[r²SCAN+rVV10] Q³ α-cristobalite SiO2(101) surface (4.9 SiOH nm⁻²), band of the O-H stretch of hydrogen-bonded OH bonded to Si (the higher in wavenumber of 2 such; one mode per cell) at the reacting site after the step Hf-O-H* + SiCl4 → Hf-O-SiCl3* + HCl (earlier: HfCl4 binds at O-H and loses Cl as HCl, then H2O replaces the grafted group's Cl with OH, releasing HCl (three times)), 1.6 nm² cell (remark: the product may have lower forms): mean internuclear distance r of the bonds taking part in the stretch = 0.976 Å, longitudinal interatomic force constant (Cartesian IFC) of the bond = 42.5 eV/Å², length of the H···O hydrogen bond = 1.86 Å
[DFT-PBEsol] otherwise H-covered Si(110), band of the Si-C stretch of CH3 bonded to Si (mixed with the wag of SiH2 bonded to C and Si; one mode per cell) at the reacting site before the step SiH2CH3* → SiH* + CH4(g) (at two bonded surface atoms (Si-SiH2CH3 and Si-H)), 1.3 nm² cell: mean internuclear distance r of the bonds taking part in the stretch = 1.879 Å